With transition-state theory on HSE06-D3(BJ)//r2SCAN+rVV10, we obtain for B2H6 adsorbed on dried a-SiO$_2$ with strained, exposed Si sites and 1.4 free OH/nm² (slab cell with a surface area of 1.45 nm²) (remark: not checked against measurements; one patch of a glass that a learned potential made; the slab has a lower form) a Arrhenius activation energy of molecular desorption (250 °C) of 0.34 eV, a log10 of the rate constant of molecular desorption in s⁻¹ (150 °C) of 10.3, a log10 of the rate constant of molecular desorption in s⁻¹ (250 °C) of 11.1, a log10 of the rate constant of molecular desorption in s⁻¹ (350 °C) of 11.6 and a log10 of the rate constant of molecular desorption in s⁻¹ (450 °C) of 11.9.